Calculated properties

Compound	Space group	System	Method	Result
BaY2Se4	Pnma	-	r2SCAN+rVV10	cell volume per atom 28.7 Å3/atom
Fe4(P4O13)(PO4)(P2O7)	P-1	-	r2SCAN+U	cell volume per atom 12.7 Å3/atom
10H-ZnS	-	-	DD-r2SCANH with spin-orbit coupling	difference between the lowest direct and fundamental band gaps (E_dir − Eg) in DD-r2SCANH 0.00 eV
Al5Si	P4/mmm	spin-orbit: if heavy	r2SCAN meta-GGA	logarithmic average phonon frequency ω_log in r2SCAN, including any spin-orbit correction 18.7 meV; clean-limit London penetration depth (r2SCAN, with any spin-orbit correction) 22 nm; intrinsic coherence length ξ0 (r²SCAN, SOC-corrected where applicable) 202 nm; spread of the SC gap Δ(k) over the FS (r2SCAN, incl. any SOC correction) 161 %; product λ⟨ω²⟩ of EPC constant and mean square phonon frequency in r2SCAN, with any SOC correction 431 meV²